DFT results

Calculations on half-Heusler TiRhSb with HSE06 with spin–orbit coupling yield a 900 K intrinsic carrier concentration of 8.3e+16 cm^-3.

With r2SCAN with spin–orbit coupling, we obtain for Ca1 P2 in P2_1/c (remark: The undoped crystal's own electrons and holes change the coefficient by 10 μV/K or more up to 10¹⁸ per cm³ at 900 K, and the second set's often at heavier doping and lower temperature too. Those values hang on the gap, and on giving electrons and holes the same relaxation time. r2SCAN usually makes a gap too narrow. HSE06 gives these bands a gap of 1.52 eV) a 600 K intrinsic carrier concentration of 3e+15 cm^-3 and a 900 K intrinsic carrier concentration of 2.2e+17 cm^-3.

With r2SCAN with spin–orbit coupling, we obtain for Ag4 Bi2 O5 in Pnna a 900 K intrinsic carrier concentration of 4.2e+15 cm^-3.

With r2SCAN with spin–orbit coupling, we obtain for As1 Ba1 F1 Mg1 in P4/nmm a 900 K intrinsic carrier concentration of 8.8e+14 cm^-3.

Calculations on CIPS (CuInP2S6) in Cc with r2SCAN with spin–orbit coupling yield a 900 K intrinsic carrier concentration of 9.4e+14 cm^-3.

Calculations on Bi1 Ga1 O6 Sr2 in I4/m with HSE06 with spin–orbit coupling yield a 900 K intrinsic carrier concentration of 2e+15 cm^-3.

Calculations on La1 S3 Sc1 in Pnma with r2SCAN with spin–orbit coupling yield a 900 K intrinsic carrier concentration of 4.5e+14 cm^-3.

Calculations on Ca3 Sn1 Te4 in P4/mmm with r2SCAN with spin–orbit coupling (remark: The undoped crystal's own electrons and holes change the coefficient by 10 μV/K or more up to 10¹⁸ per cm³ at 900 K, and the second set's often at heavier doping and lower temperature too. Those values hang on the gap, and on giving electrons and holes the same relaxation time. r2SCAN usually makes a gap too narrow. HSE06 gives these bands a gap of 0.86 eV) yield a 300 K intrinsic carrier concentration of 2e+13 cm^-3.